Calculated properties

Calculations on AlB2-type CaGa2 (P6/mmm, No. 191) (r2SCAN-optimized geometry) with r2SCAN + Boltzmann transport with a constant mean free path (remark: not checked against measurements; the lattice has imaginary phonons at 295 K in one or more functionals) yield a transverse orbital magnetoresistance Δρ/ρ (averaged over three axes, with field times mean free path at 100 T nm) of 0.45 %, a transverse orbital magnetoresistance Δρ/ρ (averaged over three axes, with field times mean free path at 1000 T nm) of 20 %, a longitudinal orbital magnetoresistance Δρ/ρ (averaged over three axes, with field times mean free path at 100 T nm) of 0.10 % and a longitudinal orbital magnetoresistance Δρ/ρ (averaged over three axes, with field times mean free path at 1000 T nm) of 5.1 %.
Calculations on a Ga atom (bonded to 4 O; 3.83 Å from the defect) at an O vacancy (charge +2; the missing O was bonded to 1 Ga and 2 Zn; nearest metals Zn at 2.2 Å, Ga at 2.3 Å, Zn at 2.5 Å, Zn at 3.1 Å and Ga at 3.7 Å) in InGaZnO4 (amorphous, low density, 5.53 g/cm³) with HSE06 on r2SCAN geometries (remark: such values missed their lab check; a learned potential made the glass) yield a quadrupole coupling C_Q of ⁷¹Ga of 11.5 MHz.
Calculations on C on Al's site next to a vacancy of Al in α-Al2O3 (R-3c) (charge -1, spin 1/2, about C1 symmetry, nucleus: Al with 6 O at 1.83 to 1.98 Å, 1.93 Å from the atom with the most spin) with DD-PBE0 on HSE06 geometries (remark: the isotropic part lacks core polarization) yield an isotropic ²⁷Al hyperfine coupling a of -18.0 MHz and an axial ²⁷Al hyperfine coupling b (A∥ = a + 2b) of 1.47 MHz.
Calculations on SiN(CH3)2 adsorbate on NiSi2(111), Si-terminated with optB88-vdW//rev-vdW-DF2 (remark: the same calculation in rev-vdW-DF2 missed its lab check) yield a formation energy (against CH4(g), NH3(g), SiH4(g) and H2(g)) of 0.86 eV.
With r2SCAN on r2SCAN+rVV10 geometries, we obtain for a surface Cu atom (bonded to 9 Cu, and to Cl of the adsorbate; 0.1 Å above the adsorbate-free surface's top heavy atom) beside intact adsorbed SiMe3Cl on clean (111) surface of copper (1.14 nm⁻² coverage) a Bader charge of Cu (ground state) of 0.08 e and a Bader charge of Cu (with the core hole, counting its charge) of 0.57 e.
Calculations on an Al atom (bonded to 3 C, and to O of the surface) of intact adsorbed AlMe3 on amorphous SiO2 with 4.1 OH per nm² (coverage 0.69 per nm²) with HSE06 ΔSCF on r2SCAN+rVV10 geometries (remark: its lab check passed, but had no case like this; one small patch, and a learned potential made the glass; the surface is metastable, as it has a lower form; its calibration, in a metal, may not carry over; at best metastable, as a reacted form is lower) yield a core-level Al 2p3/2 binding energy (from the vacuum level of the adsorbate-free surface, calibrated to one measured line) of 77.64 eV.
With harmonic transition-state theory on rev-vdW-DF2, we obtain for the reaction cyclo[CH2CH2CH2CH2CH2CH]* → cyclo[CH2CH2CH2CH2CHCH]* + H* on Ir(211) (remark: this method missed its lab check on barriers) a log10 of the forward rate constant in s⁻¹ (200 °C) of 11.4, a log10 of the forward rate constant in s⁻¹ (300 °C) of 11.7, a log10 of the forward rate constant in s⁻¹ (400 °C) of 11.9 and a log10 of the backward rate constant in s⁻¹ (300 °C, per site at unit coverages) of 4.3.
With DD-r2SCAN, we obtain for a vacancy neighboring interstitial lithium (Vac_{Si}–Li_{i}) in silicon (total magnetization (μB): 2 for q = +1, 3 for q = 0) (remark: the spin is unsure) a transition level above valence band (+1/0) of 0.16 eV and a transition level below conduction band (+1/0) of 0.99 eV.
Calculations on gaseous RuF2(NH2)⁻ (triplet, anion of: amidodifluororuthenium) with r2SCAN-D4//ωB97X-D3(BJ) (remark: the singlet is spin-contaminated, so the true gap is probably about twice this) yield an electronic energy of the singlet relative to the triplet of 0.42 eV.
With r2SCAN+rVV10 with HSE06 band edges, we obtain for Zr on As's site in alpha-As2Te3 (C2/m) (on the 4i site with 6 Te neighbours at a mean 2.87 Å, in the growth that favours it most, with chemical potentials relative to the elements of -3.41 eV for Zr and 0 eV for As) (remark: not checked against measurements) a formation energy with Fermi level at valence band top (charge +1) of 0.35 eV and a formation energy with Fermi level in mid gap of 0.73 eV.
With r2SCAN+rVV10, we obtain for Hf(OEt)4 adsorbed on Ru(0001), with a full layer of H in fcc hollows (molecular adsorbate, areal density 0.63 nm⁻²) (remark: not checked against measurements; counts from the monomer, though the vapour can be largely dimers; at best metastable, as a reacted form is lower in r2SCAN+rVV10) an adsorption energy (negative if bound) of -1.07 eV.
With DD-r2SCAN, we obtain for substitutional chromium on the hafnium site (CrHf) in monoclinic hafnium oxide (P21/c, No. 14) (global-minimum configuration found for each charge state) (remark: not checked against measurements) a relaxation volume (charge 0) of -3.8 Å³.
Calculations on ferroelectric t-PbTiO3(001) (P4mm) between (001)-oriented iridium plates with no voltage across them (17 cation planes thick, ending in PbO, fcc Ir strained to fit the film, abrupt single-domain model) with PBEsol on r2SCAN+rVV10 geometries (remark: the same calculation in r2SCAN+rVV10 missed its lab check; includes any change in the interface's bonding) yield a change in the electron barrier on polarization switching (pointing away from the electrode minus toward it) of -0.17 eV.
Calculations on the gas-phase dissociative ionization e⁻ + GeH2Et2 → GeH2Et⁺ + C2H5 + 2 e⁻ with B2GP-PLYP-D3(BJ)//ωB97X-D3(BJ) (remark: not checked against measurements) yield a thermochemical threshold energy at 0 K of 10.29 eV.
Calculations on an H atom (neighbours Zn at 1.81 Å (which has 5 O), Zn at 1.83 Å (4 O); nearest O at 2.18 and 2.52 Å) with the most spin in its sphere at interstitial H (charge 0; as H on metal; nearest metals Zn at 1.8 Å, Zn at 1.8 Å, Ga at 2.9 Å, Ga at 2.9 Å and Zn at 3.2 Å) in amorphous multicomponent oxide with In, Ga and Zn cations in a mole ratio of 1:3:6 with HSE06 on r2SCAN geometries (remark: a learned potential made the glass; the structure isn't a minimum in HSE06; this form is never the stable one in HSE06) yield an isotropic ¹H hyperfine coupling of 894 MHz, a principal ¹H hyperfine value (smallest in size) of 891 MHz, a principal ¹H hyperfine value (middle in size) of 894 MHz and a principal ¹H hyperfine value (largest in size) of 897 MHz.
With PBE0-D3(BJ)//ωB97X-D3(BJ), we obtain for gas-phase dissociative attachment (e + SiOCl(OH) → OH + SiOCl⁻) (remark: not checked against measurements) a thermochemical threshold energy at 0 K of 2.03 eV.